Simulation summary

Within DFT (r2SCAN), hexagonal Al₂B₆Zn in P6/mmm, No. 191 is found to have a density of states within about 0.2 eV of the Fermi energy of 0.091 states/eV per atom. cubic AgGaNiTi in F4̄3m, No. 216 was studied in LAK, where its density of states within about 0.2 eV of the Fermi energy equals 0.468 states/eV per atom and its ⟨v_F⟩ equals 3.369 10⁵ m/s. Within DFT (PBEsol), monoclinic Fe₃Ni in P2/m, No. 10 (+2% [100] uniaxial strain, lateral dimensions fixed) is found to have a density of states within about 0.2 eV of the Fermi energy of 0.968 states/eV per atom, a ⟨v_F⟩ of 2.739 10⁵ m/s, a near-E_F spin polarization of -45.16 %, a maximum spin magnetic moment on a single atom of 2.501 Bohr magnetons and an applied uniaxial stress (σ > 0 for tension) of 7.094 GPa. GeSi4C in Imm2 (+0.8% uniaxial strain along [010]) was studied in DFT (r2SCAN), where its density of states within about 0.2 eV of the Fermi energy equals 0.015 states/eV per atom, its elastic strain energy equals 0.792 meV per atom and its applied uniaxial stress (σ > 0 for tension) equals 1.821 GPa. Within DFT (r2SCAN), trigonal FePd₂Ru in P3m1, No. 156 (remark: doubtful) is found to have a density of states within about 0.2 eV of the Fermi energy of 0.938 states/eV per atom, a ⟨v_F⟩ of 3.464 10⁵ m/s, a near-E_F spin polarization of 3.61 % and a maximum spin magnetic moment on a single atom of 2.813 Bohr magnetons. hexagonal Ir₆TiV in P6̄m2, No. 187 (at a pressure of 5 GPa) was studied in r²SCAN+D3(BJ), where its density of states within about 0.2 eV of the Fermi energy equals 0.508 states/eV per atom. Within r²SCAN+rVV10, tetragonal Ir₅Ni₃ in I4̄m2, No. 119 (under biaxial strain of -2.4% in the (001) plane) is found to have a density of states within about 0.2 eV of the Fermi energy of 1.400 states/eV per atom. tetragonal Al₄Cu₃La₂Mg in P4̄m2, No. 115 (-3.6% (100) biaxial strain, out-of-plane dimension fixed) was studied in hybrid DFT (HSE06), where its density of states within about 0.2 eV of the Fermi energy equals 0.479 states/eV per atom.